Calculated properties

Q: What does mBEEF give for NbCd2Ag [P4/mmm]?
A: The volume is 18.6 Å³/atom.

Q: What does DFT (PBEsol) give for CsRbInGaO4 [I-4]?
A: The static dielectric constant is 11.9.